DFT results

Cu2O(100) with 5.6 bridging OH per nm² (a model of copper's native oxide) versus amorphous SiO2 with 4.1 OH per nm², initial uptake of MoCl5 after the inhibitor trimethoxy(propyl)silane (100 Pa; a full layer wherever it stays), precursor at 10 Pa | transition-state theory on HSE06-D3(BJ)//r²SCAN+rVV10 (no better than guessing on published processes) (remark: r2SCAN+rVV10 missed its lab check on sticking probabilities; first steps on ideal surfaces, not a film's selectivity; one patch of a glass that a learned potential made; the slab has a lower form; this approach missed its lab check on selectivity; uptake on SiO2 may be too low; uptake on oxidised Cu may be too high) | orders of magnitude in uptake-rate ratio, oxidized Cu over SiO2, at 250 °C: 0.3 | orders of magnitude in uptake-rate ratio, oxidized Cu over SiO2, at 400 °C: 1.1 | orders of magnitude in uptake-rate ratio, oxidized Cu over SiO2, at 550 °C: 1.6